First-principles data

monoclinic Eu2Te4O11 (C2/c) by HSE06 -> calculated E_g 2.61 eV
monoclinic Li2Bi(CO3)(PO4) (P2_1) by r²SCAN -> convex hull distance ΔE_hull 41 meV/atom, cohesion energy 5.04 eV per atom, D_calc 4.22 g/cm^3, formation energy with SOC -1.970 eV per atom